crystal  symmetry  method  remark  formation energy [eV/atom]
LuCuSnS3  P21/m  DFT (r2SCAN)  -  -1.20
Rb2InBiI6  R-3  PET-MAD-S 1.6+D3(BJ) (machine-learned potential)  -  -1.23
IrMo$_2$  No. 187  DFT (LDA)  doubtful: it includes the strain energy of another functional's geometry  -0.01
HgCu$_2$GeS$_2$Se$_2$  No. 5  hybrid DFT (HSE06)  -  -0.39
Bi$_2$Sb$_2$S$_3$Te$_3$  No. 166  DFT (LDA)  -  -0.25
GaAgSr$_2$  No. 38  mBEEF  -  -0.36
Ga$_2$Rh$_3$Ca  No. 191  r2SCAN+SOC  -  -0.70
Ag2Au  I4/mmm  DFT (r2SCAN)  -  -0.05
GaPdLaCa  No. 216  DFT (r2SCAN)  -  -0.62
Al$_2$Ga$_2$N$_3$As  No. 35  mBEEF  -  -0.63
PdIrYLa  No. 216  DFT-PBEsol  -  -0.71
GaAl$_3$S$_4$Te$_2$  No. 8  DFT (r2SCAN)  -  -0.97